Calculations on Sn2PbSi in #156 with GGA-PBEsol yield an electronic density of states near the Fermi level (within about 0.2 eV) of 0.213 states/eV per atom.
With LDA, we obtain for LaNiGe2Sn in #107 (on the lattice of LaPtGe2Sn) an electronic density of states near the Fermi level (within about 0.2 eV) of 0.292 states/eV per atom.
With MS-B86bl, we obtain for SrLaCuGa in #216 (on the lattice of CaLaCuGa) an electronic density of states near the Fermi level (within about 0.2 eV) of 0.635 states/eV per atom and a mean carrier speed at the Fermi energy of 4.863 10⁵ m/s.
Calculations on Ti2FeB6 in R-3m with vdW-DF-cx yield an electronic density of states near the Fermi level (within about 0.2 eV) of 0.501 states/eV per atom, a spin polarisation in the vicinity of the Fermi level of 21.42 % and a largest atomic spin magnetic moment of 2.129 Bohr magnetons.
With MS2, we obtain for Cs2NaZnF6 in Fm-3m (at 4 GPa) (remark: doubtful: the average over energy may be far from the value at the Fermi level itself, and can even change the other way) an electronic density of states near the Fermi level (within about 0.2 eV) of 0.872 states/eV per atom.
With AM05, we obtain for TiPtSi in #186 (on the lattice of TiCoSi) an electronic density of states near the Fermi level (within about 0.2 eV) of 0.367 states/eV per atom.
With WC, we obtain for AgSn2 in #225 (+1.6% biaxial strain in the (111) plane, other dimensions held) (remark: doubtful) an electronic density of states near the Fermi level (within about 0.2 eV) of 0.561 states/eV per atom and a mean carrier speed at the Fermi energy of 10.00 10⁵ m/s.
With HISS, we obtain for NbRh in #123 (+3.6% shear strain between [100] and [001]) an electronic density of states near the Fermi level (within about 0.2 eV) of 0.660 states/eV per atom, a mean carrier speed at the Fermi energy of 7.365 10⁵ m/s, a strain-induced change in total energy of 7.350 meV atom⁻¹ and a τ of 4.166 GPa.
With r²SCAN, we obtain for BaCaZn in #129 an electronic density of states near the Fermi level (within about 0.2 eV) of 0.913 states/eV per atom, a Drude plasma energy ħω_p averaged over directions of 3.319 eV, an intraband plasma energy for polarisation parallel to the basal plane of 3.534 eV, a Drude plasma energy ħω_p along the c axis of 2.842 eV, a directionally averaged resistivity–mean free path product of 19.05 10⁻¹⁶ Ω m² and a ρ0λ within the basal plane of 16.52 10⁻¹⁶ Ω m².
Calculations on Ni2CuGa in I-4m2 (on the lattice of Ni2CuAl) with LDA yield an electronic density of states near the Fermi level (within about 0.2 eV) of 0.508 states/eV per atom, a mean carrier speed at the Fermi energy of 5.013 10⁵ m/s and a largest atomic spin magnetic moment of 0.000 Bohr magnetons.
Calculations on Co3Al2Si in #123 with HSE yield an electronic density of states near the Fermi level (within about 0.2 eV) of 0.236 states/eV per atom, a spin polarisation in the vicinity of the Fermi level of 18.63 % and a largest atomic spin magnetic moment of 0.851 Bohr magnetons.
Calculations on VPd5Zn in #123 with SG4 yield an electronic density of states near the Fermi level (within about 0.2 eV) of 0.459 states/eV per atom.